{"compound": "LaYMn2Rh2P4", "space_group": "C222", "method": "MACE-MPA-0 (machine-learned potential)", "shear modulus (Hill average) [GPa]": 58.91, "Young's modulus (Hill average) [GPa]": 150.3, "Poisson's ratio (Hill average)": 0.276, "longitudinal speed of sound in a polycrystal [km/s]": 5.194, "transverse speed of sound in a polycrystal [km/s]": 2.891, "elastic Debye temperature [K]": 382.6}
{"compound": "monoclinic Sc3Rb2CuO6", "space_group": "C2/m", "method": "LDA", "remark": "doubtful", "hole mass (harmonic mean over directions) [m_e]": 2.449}
{"compound": "hexagonal Ti2PtCuAl2", "space_group": "P-6m2", "method": "TM", "formation energy [eV per atom]": -0.57}
{"compound": "CaPbTi2O6", "space_group": "P4mm", "method": "r2SCAN", "formation energy [eV per atom]": -2.97}